manganese antimonide (MnSb), (11-20)-cut slab, about 8 Å thick by PBE => magnetic moment 1.59 μB per atom
FeCoB(110) surface (Fmmm), 3.6 Å film by r2SCAN => magnetic moment 1.26 μB per atom